Calculated properties

## HfAu₄ (No. 62)
r²SCAN results
ρ: 17.99 g/cm^3
energy relative to the most stable decomposition products: -29 meV atom⁻¹
E_coh per atom: 4.44 eV atom⁻¹
DOS at E_F: 0.31 per eV per atom

## LiLaTl (P-62m)
r²SCAN results
V/N: 27.7 Å^3/atom

## Mg₈Sc₁₅TiO₃₂ (No. 166)
PBE0 results
remark: the magnetic order is undecided
total magnetic moment per atom: 0.02 μB per atom

## HgBeTe₂ (No. 122)
the study of doping limits (r2SCAN+rVV10, against HSE06's band edges) results
n-type pinning energy below the CBM: 0.79 eV
p-type pinning energy relative to the VBM: -0.54 eV
lesser of the p-type doping limit above E_V and the n-type doping limit below E_C: -0.54 eV

## Pd₅SnP (No. 123)
r²SCAN results
bulk modulus B: 171 GPa

## Ag₂Al₂SeS₃ (No. 5)
r2SCAN+rVV10 results
energy of the next band above the CBM at the same k-point, relative to the CBM: 0.73 eV
closest approach in energy of the top valence band to the next lower band around the VBM: 0.19 eV
effective hole mass m_h* along the direction of smallest mass: 1.43 m0
hole effective mass in the heaviest direction: 2.35 m0
absolute VBM offset between spin channels: 0.00 eV
VB1–VB2 splitting at the VBM: 0.46 eV

## NaNb₂O₄(AsO₄) (No. 14)
r²SCAN results
modulus of rigidity: 41 GPa
elastic modulus: 103 GPa

## Ti3SnO8 (Immm)
HSE06 with spin-orbit coupling where it matters, at 300 K results
n-type DOS effective mass m_d* at the HSE06 level: 1.26 m0

## ScNi₂In₂(11-20) surface (No. 164), no spin
r²SCAN results
work function Φ: 4.07 eV

## AgZn₂AlTe₄ (No. 121)
r2SCAN+rVV10 results
proportion of the equilibrium crystal habit covered by {001} faces: 5.7 %

## Mg₂OS (No. 59)
r2SCAN+U, scaled to measurement results
Mn²⁺ emission energy (r2SCAN+U): 1.82 eV

## zinc-blende ZnO, neutral point defect V(O), O-rich
HSE results
ΔE_f: 4.00 eV